Simulation summary

We ran DFT-PBEsol on the strontium lanthanum tin oxide SrLa2SnO6 (space group R3) and found that its lowest optical-branch frequency at the BZ center (negative for an imaginary mode) is 108.8 cm⁻¹, its one-third of the trace of the high-frequency dielectric tensor is 4.375, its orientationally averaged refractive index in the long-wavelength limit is 2.092 and its birefringence (n_e − n_o) is -0.064.
We ran optB88-vdW on Pd5Sn7 (space group I4mm) (-1.5% uniaxial strain along [100]) and found that its D(E) averaged from about 0.4 eV below to about 0.4 eV above E_F is 0.388 states/eV per atom.
We ran SevenNet-l3i5 (machine-learned potential) on the tantalum boride TaB4 (space group P63/mmc) and found that its cell volume per atom is 9.0 Å3/atom.
When L12 Ir3Nb is calculated with DFT-PBEsol, the C44 is 270.1 GPa, the Voigt-Reuss-Hill Poisson ratio ν_VRH is 0.238, the longitudinal wave velocity of the polycrystalline aggregate is 5.825 km/s, the speed of sound (shear waves, polycrystal) is 3.417 km/s and the Debye temperature from elastic wave velocities is 461.1 K.
When GeSi11C2 (space group R3m) is calculated with DFT-PBEsol, the Debye temperature from elastic wave velocities is 578.3 K.
We ran r2SCAN+SOC on the ruthenium germanide RuGe2 (space group C2/m) and found that its cell volume per atom is 15.6 Å3/atom.
We ran MACE-MPA-0 (machine-learned potential) on half-Heusler IrNbGe and found that its bulk modulus is 182 GPa.
When the Nb-Ta compound Nb2Ta (space group C2/m) (+1.5% uniaxial strain along [100], other dimensions held) is calculated with rev-vdW-DF2, the D(E) averaged from about 0.2 eV below to about 0.2 eV above E_F is 1.474 states/eV per atom, the ⟨v_F⟩ is 4.561 10⁵ m/s, the elastic strain energy is 3.195 meV/atom and the axial stress under uniaxial loading (tensile positive) is 3.526 GPa.
When Al2PAs (space group P-4m2) (-2% biaxial strain in the (110) plane) is calculated with PET-MAD-S 1.6+D3(BJ) (machine-learned potential), the cell volume per atom is 20.9 Å3/atom.
We ran DFT-PBEsol on MoRh2Al (space group P4/mmm) and found that its bulk modulus is 252 GPa.
We ran DFT-PBEsol on the strontium lithium nitride SrLiN (space group I4mm) and found that its E_f is -0.09 eV atom⁻¹.
We ran hybrid DFT (HSE06) on the scandium nickel rhodium silicide ScNiRhSi2 (space group I-4m2) and found that its E_f is -1.00 eV atom⁻¹.
We ran MACE-MPA-0 (machine-learned potential) on HfVCN (space group P4/nmm) and found that its E_f is -1.08 eV atom⁻¹.
When ZnMgCs2STe2 (space group Cm) is calculated with DFT-PBEsol, the m_h* (harmonic average over directions) is 0.576 m_e, the shear modulus (VRH average) is 11.46 GPa, the Young's modulus E in the Hill approximation is 28.89 GPa, the Voigt-Reuss-Hill Poisson ratio ν_VRH is 0.260 and the longitudinal wave velocity of the polycrystalline aggregate is 2.810 km/s.
When Cd2PbS2Te (space group P3m1) (on the lattice of Cd2HgS2Te) is calculated with rSCAN, the calculated minimum direct energy gap is 1.072 eV.
We ran HSE06+D3(BJ) on Ga2Se2S (space group Cm) and found that its electron band mass is 0.20 m_e.
When Mg6Hf2ZrIn3 (space group C2/m) (at 2 GPa) is calculated with DFT (r2SCAN), the cell volume per atom is 20.6 Å3/atom.
We ran hybrid DFT (HSE06) on the Y-Ag-Ga compound Y2Ag2Ga (space group Cmmm) (remark: without LO-TO splitting) and found that its top zone-centre optical mode is 174 cm⁻¹.
When WZrTi2N4 (space group Pmm2) is calculated with DFT-PBEsol, the E_f is -1.46 eV atom⁻¹.
We ran HSEsol on SnZnCu2SeTe3 (space group Cm) (+3% biaxial strain in the (001) plane, other dimensions held) and found that its elastic strain energy is 17.35 meV/atom and its ⟨σ_∥⟩ (tension positive) is 3.262 GPa.
When the Hf-Ru-Rh compound Hf2RuRh (space group P4/mmm) is calculated with DFT (LDA), the calculated band-gap energy is 0.00 eV.
We ran hybrid DFT (HSE06) on the indium gallium arsenide In5Ga3As8 (space group R3m) (on the lattice of In5Ga3P8) and found that its calculated minimum direct energy gap is 0.977 eV.
In the lab, ZnTe (F-43m) shows a thermal conductivity of 0.18 W/(cm K) (300 K, lattice part). In the lab, ZnTe (cubic, F-43m) shows a thermal conductivity of 0.18 W/(cm K) (300 K). When wurtzite ZnTe is calculated with PET-OMat-S (machine-learned potential), the average κ_L at 300 K is 13.28 W/(m·K), the κ_L perpendicular to c at 300 K is 13.18 W/(m·K), the c-axis lattice thermal conductivity at 300 K is 13.48 W/(m·K) and the directionally averaged lattice thermal conductivity at 300 K without isotope scattering is 13.69 W/(m·K).
We ran r2SCAN+D3(BJ)-ATM on the yttrium phosphide YP5 (space group P21/m) (+1.6% uniaxial strain along [010], other dimensions held) and found that its elastic strain energy is 2.858 meV/atom and its axial stress under uniaxial loading (tensile positive) is 2.817 GPa.